| Formula | Space group | System | Method | Average volume per atom [Å³ per atom] |
|---|---|---|---|---|
| rhombohedral Sn2Zn2SeTe3 | R3m | - | rVV10 | 30.3 |
| cubic Ba2AlNbO6 | Fm-3m | under 3 GPa | DFT (r2SCAN) | 12.5 |